Simulation summary

- hexagonal SrZn2 (P6/mmm): DFT (PBEsol) ΔE_f -0.20 eV per atom
- La2PdNiSb2 (P-6m2): PET-OMat-S (machine-learned potential) ΔE_f -0.99 eV per atom
- ZrSe2I2 (C2/m): SCAN+rVV10 (remark: doubtful: it includes the strain energy of another functional's geometry) ΔE_f -1.15 eV per atom
- Ta2WMo (P4/mmm): HSE06 hybrid DFT (remark: doubtful: it includes the strain energy of another functional's geometry) ΔE_f -0.15 eV per atom